Computed values

B2 CuPd (#221), Lu replacing Pd (LuPd), 1 of 16 replaced
functional: r2SCAN+SOC
density of states within about 0.4 eV of the Fermi level: 0.414 states/eV per atom

LaIr6Sn4 (P-6m2), neutral Ar interstitial, 33-atom cell
functional: r2SCAN
density of states within about 0.4 eV of the Fermi level: 0.466 states/eV per atom

In5ZnCa (#123), Pb replacing In (PbIn) (12-fold site), 1 of 20 replaced
functional: HSEsol
density of states within about 0.4 eV of the Fermi level: 0.339 states/eV per atom

Y3CuZn2 (P4/mmm)
functional: PBEsol
density of states within about 0.4 eV of the Fermi level: 0.875 states/eV per atom
shear modulus (Hill average): 34.66 GPa
Young's modulus (Hill average): 89.22 GPa
elastic constant C11: 106.5 GPa
elastic constant C12: 53.02 GPa
elastic constant C13: 52.00 GPa